According to r2SCAN, La3Rh7B2 (space group I4/mmm) has an electrons per atom (filled shells, La 5d) of 2.1, a band centre from the Fermi level (filled shells, La 5d) of -2.32 eV, an electrons per atom (filled shells, La 4f) of 0.3, a band centre from the Fermi level (filled shells, La 4f) of -1.69 eV, an electrons per atom (filled shells, Rh 4d) of 8.3 and a band centre from the Fermi level (filled shells, Rh 4d) of -2.24 eV.
According to HSE06, C20H22CuO4 (space group P-1, No. 2) has a calculated band gap of 2.97 eV.
At the r2SCAN level, BaAg2Sn2 (space group I4/mmm) shows an electrons per atom (filled shells, Ba 5p) of 6.0, a band centre from the Fermi level (filled shells, Ba 5p) of -13.66 eV, an electrons per atom (filled shells, Ag 4d) of 9.8, a band centre from the Fermi level (filled shells, Ag 4d) of -4.90 eV, an electrons per atom (filled shells, Sn 5s) of 1.6 and a band centre from the Fermi level (filled shells, Sn 5s) of -7.30 eV.
At the r2SCAN level, Ca3PbH2 (space group Cmcm) shows a field gradient Vzz (Pb) of -13.9 ×10²¹ V/m², a field gradient's asymmetry (Pb) of 0.17, a field gradient Vzz (H) of -0.041 ×10²¹ V/m², a field gradient's asymmetry (H) of 0.11, a quadrupole coupling size (H) of 0.0029 MHz and a highest NQR line (H) of 0.0022 MHz.
At the r²SCAN+rVV10 level, Cr2ZrO8 (space group P-3m1, No. 164) shows an electrons per atom (filled shells, Cr 3d) of 3.8, a band centre from the valence band top (filled shells, Cr 3d) of -3.73 eV, an electrons per atom (filled shells, Zr 4d) of 1.6, a band centre from the valence band top (filled shells, Zr 4d) of -3.25 eV, an electrons per atom (filled shells, O 2p) of 4.6 and a band centre from the valence band top (filled shells, O 2p) of -2.16 eV.
According to r2SCAN, Sc2Zn2Al (space group P4/mbm) has a calculated band gap of 0.00 eV.
At the r2SCAN level, Mg6Ir2Pt (space group P-3m1) shows a permittivity at 633 nm (ε1) of -6.1 and a permittivity at 633 nm (ε2) of 17.
According to r2SCAN, Ca4PdAl3 (space group Pmm2) has a volume of 27.0 Å³ per atom.